Computed values

## TiSiO4 [F-43m]
DFT-PBE results
static dielectric constant: 5.0
lab value: Ti0.5Si0.5O2 (alloy): static permittivity = 23 (sol-gel film calcined at 600 C, 0.5 kHz to 13 MHz, approximate)

## WPb2 [P6222, No. 180], at 1.5 GPa
DFT-PBE results
ΔV/V0: -1.602 %